{"formula": "Fe6Pd12Cu", "sg": "R-3", "xc": "DFT (r2SCAN)", "mean Fe Bader volume [Å3]": 11.0, "mean Pd Bader volume [Å3]": 15.8, "mean Cu Bader volume [Å3]": 11.6}
{"formula": "Co2Rh4Ir3", "sg": "C2/m", "xc": "DFT (r2SCAN)", "mean Co Bader volume [Å3]": 9.8, "mean Rh Bader volume [Å3]": 13.6, "mean Ir Bader volume [Å3]": 15.5}